{"formula": "CaLa₂Sn₉", "sg": "P4/mmm, no. 123", "xc": "r2SCAN", "imaginary part of the interband dielectric function at 3 eV": 10, "imaginary part of the interband dielectric function at 5 eV": 5.9}
{"formula": "Ca₈AgIn₂", "sg": "C2/m, no. 12", "xc": "r2SCAN", "imaginary part of the interband dielectric function at 3 eV": 4.6, "imaginary part of the interband dielectric function at 5 eV": 3.3}
{"formula": "Ba₃Zn₄Si₂", "sg": "C2/m, no. 12", "xc": "r2SCAN", "atomic volume [Å³ per atom]": 27}
{"formula": "YIrF₆", "sg": "R3̄, no. 148", "xc": "r2SCAN shifted to the HSE06 gap", "long-wavelength refractive index": 1.57, "high-frequency dielectric constant": 2.45, "refractive index at 589 nm": 1.58, "static electronic birefringence": 0.019, "birefringence Δn at 589 nm": 0.021, "Vd": 63}
{"formula": "Cu₈Au₃", "sg": "C2/m, no. 12", "xc": "r2SCAN", "plasma frequency [eV]": 7.93, "r.m.s. Fermi speed [×10⁵ m/s]": 10.6, "ρ0λ product [×10⁻¹⁶ Ω m²]": 8.46, "smallest principal plasma frequency [eV]": 7.75, "largest principal value of ωp [eV]": 8.11, "ρλ product along the best axis [×10⁻¹⁶ Ω m²]": 8.07}
{"formula": "BaGaF5", "sg": "P21", "xc": "r2SCAN", "nearest-neighbour Ga–F distance [Å]": 1.84, "nearest-neighbour Ba–F distance [Å]": 2.63}
{"formula": "Cm₂GeBr₂", "sg": "P3̄m1, no. 164", "xc": "r2SCAN+rVV10", "mn* parallel to the (001) plane [m_e]": 0.28, "effective mass of electrons along the crystallographic c axis [m_e]": 1.2}
{"formula": "La2MgCo2", "sg": "Cmmm", "xc": "r2SCAN", "remark": "metallic, and in good metals electrons carry most of the heat", "bulk/shear modulus ratio": 2.10, "P-wave velocity VP [km/s]": 3.56, "speed of sound (transverse waves) [km/s]": 1.92, "average speed of sound [km/s]": 2.14, "θD [K]": 219, "minimal lattice thermal conductivity (k_min) [W m-1 K-1]": 0.49}
{"formula": "Nb₆PdPt", "sg": "I4/mmm, no. 139", "xc": "r2SCAN", "width of the hyperbolic region [eV]": 0.00, "avg. Im ε_inter for λ from 800 to 2500 nm": 60}
{"formula": "Pt₆In₂BP", "sg": "I4mm, no. 107", "xc": "r2SCAN", "rigidity modulus [GPa]": 41.8, "Young's modulus [GPa]": 113, "Poisson ratio (ν)": 0.36, "D_calc [g/cc]": 14, "hydrostatic bulk modulus [GPa]": 127, "A^U": 2.1}
{"formula": "Y₂NiF₈", "sg": "C2/m, no. 12", "xc": "r2SCAN+U shifted to the HSE06 gap", "direct absorption onset at α = 1 μm⁻¹ [eV]": 6.90, "calculated E_onset − Eg [eV]": 0.57, "direct absorption onset at α = 10 μm⁻¹ [eV]": 8.66, "optical absorption coefficient for vertical transitions at a wavelength of 589 nm [per μm]": 0.00, "theoretical maximum power conversion efficiency of a 0.5 μm thick solar cell from direct absorption [%]": 0.0}
{"formula": "Mg2PtIrO8", "sg": "Cmmm", "xc": "r2SCAN", "stiffness matrix element C11 [GPa]": 370, "stiffness matrix element C12 [GPa]": 37.1, "stiffness matrix element C13 [GPa]": 95.0, "stiffness matrix element C22 [GPa]": 241, "stiffness matrix element C23 [GPa]": 103, "stiffness matrix element C33 [GPa]": 399}
{"formula": "AlPSe₄", "sg": "I222, no. 23", "xc": "r2SCAN+rVV10 shifted to the HSE06 gap", "refractive index na at 589 nm": 2.60, "index of refraction for b-polarized light (589 nm)": 2.36, "c-axis refractive index at 589 nm": 2.38}
{"formula": "CsW₃Br₃Cl₄", "sg": "P3̄1c, no. 163", "xc": "HSE06", "calculated Eg^dir [eV]": 4.21, "calculated fundamental gap including spin–orbit effects [eV]": 4.06}
{"formula": "CsCdIBr₂", "sg": "P2₁/m, no. 11", "xc": "r2SCAN+rVV10", "electron band mass [m_e]": 0.47}
{"formula": "Y₃AuZn₈", "sg": "R3m, no. 160", "xc": "r2SCAN", "Re εr at 633 nm wavelength": -8.3, "imaginary part of the dielectric function at 633 nm": 21}